Computed values

Formula; Symmetry; System; Functional; Mean atomic volume [Å³/atom]
SnSi5C6; P3m1; +1.2% (0001) biaxial strain; DFT (PBE); 11.7